Calculated properties

A Ga atom (with a share of the trapped electrons; neighbours O at 1.92, 1.93 and 1.94 Å; nearest metal Zn at 2.49 Å; 1.62 Å from the defect) at an O vacancy holding one H (charge -1; as H on metal; the missing O was bonded to 1 Ga and 2 Zn; nearest metals Ga at 1.6 Å, Zn at 1.7 Å, Zn at 2.3 Å, Zn at 3.1 Å and Zn at 3.2 Å) in amorphous In-Ga-Zn oxide (In:Ga:Zn = 1:1:4) was studied in LAK ΔSCF on r2SCAN geometries (remark: not checked against measurements; a learned potential made the glass; metals trap two of the electrons, and in HSE06 such forms are almost never as stable as charge +1; without the cell's charged background, about 0.2 eV higher per unit of positive charge), where its core-electron binding energy shift ΔCEBE of Ga 2p from the Ga mean in the defect-free film equals -0.40 eV.
A Ga atom (neighbours O at 1.78, 1.85 and 1.86 Å; H at 1.57 Å; nearest metal Zn at 2.83 Å; 1.57 Å from the defect) at an O vacancy holding two H (charge 0; as two H on metals; the missing O was bonded to 2 Ga and 1 Zn; nearest metals Ga at 1.7 Å, Zn at 1.8 Å, Ga at 2.1 Å, Ga at 3.0 Å and Ga at 3.3 Å) in amorphous Ga-Zn-O with Ga:Zn = 2:1 was studied in HSE06 ΔSCF on r2SCAN geometries (remark: not checked against measurements; a learned potential made the glass), where its core-electron binding energy shift ΔCEBE of Ga 2p from the Ga mean in the defect-free film equals -0.76 eV.
Within LAK ΔSCF on r2SCAN geometries, a Ga atom (with a share of the trapped electrons; neighbours O at 1.88, 1.92 and 1.93 Å; nearest metal Zn at 2.51 Å; 1.66 Å from the defect) at an O vacancy holding one H (charge -1; as H on metal; the missing O was bonded to 1 In, 1 Ga and 2 Zn; nearest metals Zn at 1.5 Å, Ga at 1.7 Å, Zn at 2.0 Å, In at 2.6 Å and Ga at 3.5 Å) in amorphous In-Ga-Zn oxide (In:Ga:Zn = 1:3:6) (remark: not checked against measurements; a learned potential made the glass; metals trap two of the electrons, and in HSE06 such forms are almost never as stable as charge +1; without the cell's charged background, about 0.2 eV higher per unit of positive charge) is found to have a core-electron binding energy shift ΔCEBE of Ga 2p from the Ga mean in the defect-free film of -0.45 eV.
Within LAK ΔSCF on r2SCAN geometries, a Ga atom (neighbours O at 1.89, 1.95, 1.97 and 1.98 Å; H at 1.65 Å; nearest metal Ga at 3.10 Å; 1.65 Å from the defect) at an O vacancy holding one H (charge +1; as H on metal; the missing O was bonded to 1 In and 2 Ga; nearest metals In at 1.6 Å, Ga at 1.9 Å, Ga at 3.2 Å, In at 3.2 Å and Ga at 3.3 Å) in amorphous In-Ga-O with In:Ga = 2:1 (remark: not checked against measurements; a learned potential made the glass; includes a lasting rearrangement of the glass; without the cell's charged background, about 0.2 eV higher per unit of positive charge) is found to have a core-electron binding energy shift ΔCEBE of Ga 2p from the Ga mean in the defect-free film of -0.31 eV.
A Ga atom (with a share of the trapped electrons; neighbours O at 1.86, 1.92 and 2.08 Å; nearest metal Zn at 2.40 Å; 2.67 Å from the defect) at an O vacancy holding one H (charge -1; as H on metal; the missing O was bonded to 3 In and 1 Ga; nearest metals In at 2.2 Å, In at 2.6 Å, Ga at 2.7 Å, In at 2.8 Å and In at 3.3 Å) in In-Ga-Zn oxide (amorphous, 5:1:6 metal atomic ratio) was studied in r2SCAN ΔSCF (remark: not checked against measurements; a learned potential made the glass; it may ionize in a larger cell; metals trap two of the electrons, and in HSE06 such forms are almost never as stable as charge +1; without the cell's charged background, about 0.2 eV higher per unit of positive charge), where its core-electron binding energy shift ΔCEBE of Ga 2p from the Ga mean in the defect-free film equals -0.76 eV.
Y on Ga's site in zinc-blende GaP [F-43m] (charge 0, atom: Ga with 4 P at 2.36 Å, 5.4 Å from the defect) was studied in r2SCAN ΔSCF (remark: such values missed their lab check, which had only other elements; one k-point can split like atoms by about 0.3 eV), where its ΔE_B(Ga 2p) relative to the perfect crystal equals 0.02 eV, its initial-state contribution to the Ga 2p core-level shift relative to the perfect crystal equals 0.02 eV and its final-state term of the Ga 2p CLS (referenced to the defect-free bulk) equals 0.00 eV.
A Ga atom (neighbours O at 1.80, 1.83, 1.84 and 1.96 Å; nearest metal In at 3.06 Å; 2.61 Å from the defect) at an O vacancy (charge +2; the missing O was bonded to 2 In and 1 Ga; nearest metals In at 2.5 Å, Ga at 2.6 Å, In at 2.6 Å, In at 3.2 Å and In at 3.5 Å) in In-Ga-Zn oxide (amorphous, 4:1:1 metal atomic ratio) was studied in HSE06 ΔSCF on r2SCAN geometries (remark: not checked against measurements; a learned potential made the glass; without the cell's charged background, about 0.2 eV higher per unit of positive charge), where its core-electron binding energy shift ΔCEBE of Ga 2p from the Ga mean in the defect-free film equals 0.37 eV.
A pair made of Ga substituting for Mg and Ga substituting for Mg in MgO (magnesium oxide) (charge 0, atom: Ga with 6 O at 2.23 to 2.39 Å, part of the defect) was studied in HSE06 ΔSCF on r2SCAN geometries (remark: such values missed their lab check, which had only other elements), where its Ga 2p core-level shift with respect to Ga_Mg in the +1 charge state equals -2.39 eV.
A pair made of the F interstitial and Ga substituting for Zr in monoclinic zirconia (charge 0, on the O site with 3 Zr at 2.05 to 2.16 Å, atom: Ga with 5 O at 1.91 to 2.34 Å, part of the defect) was studied in PBEsol ΔSCF on r2SCAN geometries (remark: such values missed their lab check, which had only other elements), where its Ga 2p core-level shift with respect to Ga_Zr in the -1 charge state equals 0.36 eV.
Within HSE06 ΔSCF on r2SCAN geometries, a Ga atom (with a share of the trapped electrons; neighbours O at 1.85, 1.87 and 1.96 Å; nearest metal Zn at 2.64 Å; 1.7 Å from the defect) at an O vacancy (charge 0; the missing O was bonded to 2 Ga and 1 Zn; nearest metals Zn at 1.6 Å, Ga at 1.7 Å, Ga at 1.7 Å, Ga at 3.2 Å and Ga at 3.7 Å) in amorphous Ga-Zn-O with Ga:Zn = 5:1 (remark: not checked against measurements; a learned potential made the glass) is found to have a core-electron binding energy shift ΔCEBE of Ga 2p from the Ga mean in the defect-free film of 0.06 eV.
Within r2SCAN ΔSCF, a pair made of Mg substituting for Si and Ga substituting for Si in alpha-quartz silica [P3_221] (charge -1, atom: Ga with 4 O at 1.77 to 1.97 Å, part of the defect) (remark: such values missed their lab check, which had only other elements) is found to have a Ga 2p core-level shift with respect to Ga_Si in the -1 charge state of 0.89 eV, an initial-state contribution to the Ga 2p core-level shift relative to substitutional Ga on the Si site in charge state -1 of 1.01 eV and a core-hole screening contribution to the Ga 2p binding-energy shift with respect to substitutional Ga_Si with charge -1 of -0.12 eV.
Within LAK ΔSCF on r2SCAN geometries, a Ga atom (neighbours O at 1.84, 1.87, 1.87 and 1.89 Å; nearest metal Ga at 3.15 Å; 1.72 Å from the defect) at an O vacancy (charge +2; the missing O was bonded to 1 In and 2 Ga; nearest metals Ga at 1.7 Å, In at 2.4 Å, Ga at 2.9 Å, Ga at 3.0 Å and In at 3.4 Å) in In-Ga-Zn oxide (amorphous, 3:2:1 metal atomic ratio) (remark: not checked against measurements; a learned potential made the glass; includes a lasting rearrangement of the glass; without the cell's charged background, about 0.2 eV higher per unit of positive charge) is found to have a core-electron binding energy shift ΔCEBE of Ga 2p from the Ga mean in the defect-free film of 0.24 eV.